Ti2Mo in I4/mmm was studied in PBEsol+DMFT, where its calculated band gap E_g equals 0.0 eV.
Within HSEsol, a neutral O interstitial in Ir7Pt in Fm-3m (32-atom cell) is found to have a DOS within ~0.4 eV of E_F of 0.791 states/eV per atom.
The neutral point defect Ca_Cu (5-fold site) in CaCu2P2 in P4/nmm, No. 129 (30-atom simulation cell, with respect to the elemental phases) was studied in r2SCAN (remark: doubtful: the cell, or its vacuum, may be too small for this result), where its defect formation enthalpy ΔH_f equals 0.8 eV.
Within TM, the (010) SrPtIn surface in Pnma, No. 62 (film 9.1 angstroms in thickness) is found to have a DOS within ~0.2 eV of E_F of 0.602 states/eV per atom.
The (311) surface of PtIn2 in Fm-3m (9.6 Å film) was studied in LDA, where its DOS within ~0.2 eV of E_F equals 0.540 states/eV per atom.
Within r2SCAN, a neutral Ta-on-Ir antisite in TaIr in P4/mmm (32-atom cell, Ta-rich) is found to have a defect formation enthalpy ΔH_f of 0.5 eV.
Rb2NaZrOF5 in I4mm, No. 107 was studied in HSE06, where its calculated width of the largest electronic gap close to E_F equals 6.876 eV and its calculated electronic gap between occupied and empty levels equals 6.876 eV.
Within OFR2, BaSrSnBiO6 in F-43m, No. 216 (remark: doubtful: the cell and its end members may not have kept one structure) is found to have a ΔE_mix vs. Fm-3m Ba2SnBiO6 and Fm-3m Sr2SnBiO6 of 2.000 meV atom⁻¹.
the (0001) Sr2PtSn6 surface in P-3m1, No. 164 (film 6.0 angstroms in thickness) was studied in r2SCAN+SOC (remark: doubtful), where its DOS within ~0.2 eV of E_F equals 0.615 states/eV per atom.
Within PBEsol, Hf2PdCu in P4/mmm is found to have an atomic volume of 17 Å³/atom.
the (100) HfFeP surface in Pnma, No. 62 (film 9.3 angstroms in thickness) was studied in SevenNet-l3i5 (machine-learned potential), where its surface energy equals 1.9 J m⁻².
the (101) NaTlO2 surface in I41/amd, No. 141 (film 12.8 angstroms in thickness) was studied in r2SCAN, where its surface energy equals 0.6 J m⁻².
Mg5Pt4Zn4 in P-1 was studied in PBEsol, where its DOS within ~0.4 eV of E_F equals 0.294 states/eV per atom.
Within SevenNet-l3i5 (machine-learned potential), the (101) SrRh2As2 surface in I4/mmm, No. 139 (film 15.2 angstroms in thickness) is found to have a surface energy of 0.6 J m⁻².
The (101) surface of BaMgAu in P4/nmm (11.9 Å film) was studied in r2SCAN, where its surface energy equals 0.7 J m⁻².
Within AM05, the point defect Hf_Sn in NiAs-type PtSn (substituted fraction x = 1/16) (remark: doubtful: it includes the strain energy of another functional's geometry) is found to have a substitutional energy of -0.6 eV.
Within vdW-DF-cx, the neutral point defect V_S (site 5 of 5) in TaW3S5Se3 in Cm, No. 8 (24-atom supercell) is found to have a DOS within ~0.4 eV of E_F of 0.344 states/eV per atom.
Within vdW-DF-cx, the (10-10) BaIrGa2 surface in P63/mmc, No. 194 (film 7.4 angstroms in thickness) is found to have a work function φ of 3.1 eV.
Within r2SCAN, the (110) surface of NaCoF3 in Cmcm (11.4 Å film) is found to have a CBM depth below vacuum of 3.6 eV.
Ga3AlAs4 in Amm2, No. 38 was studied in r2SCAN, where its formation energy from the elements equals -0.5 eV/atom.
Ni2Pd2CuAg in P-1 was studied in MVS, where its DOS within ~0.4 eV of E_F equals 1.121 states/eV per atom, its DOS spin polarization near E_F equals -73.29 % and its highest spin magnetic moment among all atomic sites equals 0.764 μ_B.
Cl substituting for Te in stannite Cu2CdSiTe4 in I-42m (1 in 16) was studied in revPBE0, where its calculated width of the largest electronic gap close to E_F equals 1.543 eV, its calculated electronic gap between occupied and empty levels equals 1.543 eV, its total spin moment m_s of the cell equals 1 μ_B and its highest spin magnetic moment among all atomic sites equals 0.331 μ_B.
Within HSE12s+SOC, the (110) Ta3Ru2Al surface in P4/mmm, No. 123 (film 4.2 angstroms in thickness) (remark: doubtful: it includes the strain energy of another functional's geometry) is found to have a surface energy of 2.5 J m⁻².
Within LDA, Zr2Si in I4/mmm (remark: doubtful: it includes the strain energy of another functional's geometry) is found to have a formation energy from the elements of -0.8 eV/atom. As measured, Zr2Si (CuAl2 type, I4/mcm) has a formation enthalpy of -50 kcal/mol, or -0.723 eV/atom (298 K).
Within rVV10, Te4AsP3S2 in Cm, No. 8 is found to have a G_Hill of 10.93 GPa, a VRH Young's modulus of 28.14 GPa, a Γ-point frequency of the computational cell's topmost phonon branch of 457.3 cm-1 and an isotropic Poisson ratio (VRH) of 0.287.
the (100) BaCo2Ge2 surface in I4/mmm, No. 139 (film 9.9 angstroms in thickness) was studied in PBEsol, where its work function φ equals 3.8 eV.
the (100) MgHg4STe4 surface in I-4m2, No. 119 (film 6.8 angstroms in thickness) was studied in PBEsol, where its VBM depth below vacuum equals 5.1 eV.
Within HSE06, the neutral point defect V_Ge in Ba9Ge4O in C2/m, No. 12 (28-atom supercell) is found to have a calculated electronic gap between occupied and empty levels of 0.000 eV.
the (010) TeO2 surface in Fdd2, No. 43 (film 13.2 angstroms in thickness) was studied in r2SCAN+D4, where its surface energy equals 0.6 J m⁻².
Within PBEsol, NaClF2 in R-3m, No. 166 is found to have a formation energy from the elements of -1.6 eV/atom.
A neutral Ga-on-Ge antisite (site 2 of 3) in La2Cu3GaGe4 in P-4m2 (30-atom cell, from the pure elements) was studied in HSE06 (remark: doubtful: it includes the strain energy of another functional's geometry), where its defect formation enthalpy ΔH_f equals -0.1 eV.
Within MACE-MPA-0 (machine-learned potential), Sc3Ir2Co in P-3m1, No. 164 is found to have a formation energy from the elements of -0.8 eV/atom.